Computed values

| formula | space group | functional | intrinsic resistivity at 300 K [uOhm cm] |
|---|---|---|---|
| Nb3Re | P4/mmm | PBEsol | 5.4 |